Computed values

Formula; Symmetry; System; Functional; Remark; Result
Ba2Sr2Zn; -; (001) film, about 13 Å thick (on the ordered crystal's own axes), with Ca for the outermost Sr; DFT-PBEsol; -; "mean distance to the nearest neighbour 3.702 Å; height between the outermost atoms 9.616 Å; distance from a replaced site to the nearest atom of the rest of the film 4.136 Å"
K2FeGeTe4; I-42m; neutral Fe vacancy, 32-atom cell, from the pure elements; MACE-MPA-0 (machine-learned potential); -; formation energy 0.18 eV
Ba2TaAs3; Cmcm; neutral arsenic antisite on the tantalum site (AsTa), relative to the pure elements, supercell of 24 atoms; r2SCAN+D3(BJ)-ATM; -; formation energy 3.07 eV
Ca2PtPd; Fm-3m; -; HSEsol; -; "density of states within about 0.2 eV of the Fermi level 0.226 states/eV per atom; mean Fermi velocity 6.707 10⁵ m/s"
Cu3Mo2O9; P-1; bromine on the oxygen site (BrO) (site 3 of 9), on 1 of 18 sublattice sites; DFT-PBEsol; doubtful: the cells may be in different spin or electronic states, so their differences needn't come from the stated change; "density of states within about 0.4 eV of the Fermi level 0.268 states/eV per atom; spin polarisation near the Fermi level -21.56 %; net spin moment of the cell 3 μB; largest spin moment on one atom 0.457 μB"
Al2NP; R3m; (11-20) surface plane, d_slab = 3.5 Å; hybrid DFT (HSE06); -; electron affinity 2.84 eV
Sc3NiZn2; Cmmm; (010) surface plane, d_slab = 13.7 Å; DFT (r2SCAN); -; "mean distance to the nearest neighbour 2.723 Å; distance between the film's outermost nuclei 11.42 Å; shortest distance between two atoms 2.566 Å"
Cs2SeF2Cl4; I4/mmm; bismuth on the selenium site (BiSe), on 1 of 4 sublattice sites; hybrid DFT (HSE06); -; "calculated widest gap near the Fermi level 2.361 eV; calculated gap between filled and empty levels 0.971 eV; net spin moment of the cell 1 μB; largest spin moment on one atom 0.141 μB"
Ir3Ni5Si8; Cm; neutral vacant iridium site (VIr) (6-fold site), 32-atom host supercell; DFT (r2SCAN); -; density of states within about 0.4 eV of the Fermi level 0.232 states/eV per atom
MgLaCu; P-62m; -; DFT-PBEsol; -; volume 22.8 Å³ per atom
Al12Si; Im-3; -; rev-vdW-DF2; doubtful; density of states within about 0.4 eV of the Fermi level 0.442 states/eV per atom
ordered Sr0.5Ca0.5Bi3; P4/mmm; neutral bismuth antisite on the calcium site (BiCa), 32-atom host supercell; r2SCAN+SOC; doubtful; density of states within about 0.4 eV of the Fermi level 0.576 states/eV per atom
VInO3; R3c; -; WC; -; "density of states within about 0.4 eV of the Fermi level 0.550 states/eV per atom; spin polarisation near the Fermi level 98.28 %; largest spin moment on one atom 1.664 μB"
Fe8Al; I4/mmm; cobalt on the iron site (CoFe) (next to 1 Al and 13 Fe), on 1 of 24 sublattice sites; DFT (r2SCAN); -; "density of states within about 0.4 eV of the Fermi level 0.678 states/eV per atom; spin polarisation near the Fermi level -48.33 %; net spin moment of the cell 60.17 μB; largest spin moment on one atom 2.774 μB"
Hf5TiN6; P2/m; neutral Hf vacancy (site 2 of 3), 24-atom cell, from the pure elements; hybrid DFT (HSE06); doubtful: it includes the strain energy of another functional's geometry; formation energy 1.70 eV
Pb2Ge5Se5Te2; Imm2; -; DFT (r2SCAN); -; hole mass (harmonic mean over directions) 0.149 m_e
MgPb4Se5; C2/m; (010) surface, 8.4 Å film; DFT (r2SCAN); -; electron affinity 3.34 eV
Sr2Ni2Sn2N; C2/m; (010) surface plane, d_slab = 8.3 Å; hybrid DFT (HSE06); doubtful: it includes the strain energy of another functional's geometry; surface energy 1.00 J/m²
MnSnS4; P2/m; freestanding sheet, 2 ML; hybrid DFT (HSE06); doubtful; electron affinity 5.86 eV
Ti5RhSb2; I4/mcm; (101) surface plane, d_slab = 11.5 Å; hybrid DFT (HSE06); -; calculated band gap 0.00 eV
TiSn3S3Se5; Pm; freestanding sheet, 1 layer thick; HSEsol+SOC; doubtful; ionization energy 6.49 eV
Zr2Ni2Sn; P42/mnm; (100) surface, 14.0 Å film; HSEsol; -; calculated band gap 0.00 eV
SrPtO3; R-3; (10-11) surface plane, d_slab = 9.2 Å; MS1; -; electron affinity 4.54 eV
SnGe5Si2; Amm2; neutral Ge vacancy (site 3 of 4), 32-atom cell; hybrid DFT (HSE06); -; calculated gap between filled and empty levels 0.000 eV
K2SnF6; P-3m1; -; r2SCANh; -; calculated band gap 7.32 eV
Ag3NO3Se; R3c; bismuth on the selenium site (BiSe), on 1 of 4 sublattice sites; DFT (r2SCAN); -; "net spin moment of the cell 0.999 μB; largest spin moment on one atom 0.134 μB"
HfNb2Ga2; P4/mbm; (100) surface plane, d_slab = 7.0 Å; DFT (r2SCAN); -; work function 4.02 eV
YZr2Co9; R3m; neutral yttrium antisite on the cobalt site (YCo) (site 5 of 5), 36-atom host supercell; DFT-PBEsol; -; "density of states within about 0.4 eV of the Fermi level 1.393 states/eV per atom; spin polarisation near the Fermi level -18.85 %; net spin moment of the cell 9.982 μB; largest spin moment on one atom 0.861 μB"
PdAuCu3; C2/c; -; DFT (r2SCAN); -; volume 13.5 Å³ per atom
MnPt2Ag; P4/mmm; neutral platinum antisite on the silver site (PtAg), 32-atom host supercell; DFT (r2SCAN); -; "mean outward shift of the defect site's first shell of neighbours -0.019 Å; largest shift of a host atom 0.033 Å"
LaIrRhSnP; P4/nmm; (100) surface plane, d_slab = 8.2 Å; vdW-DF2; -; work function 4.22 eV
Ba4Mg5Y; -; (110) film, about 12 Å thick (on the ordered crystal's own axes), with Sr for the outermost Ba; hybrid DFT (HSE06); -; work function 2.82 eV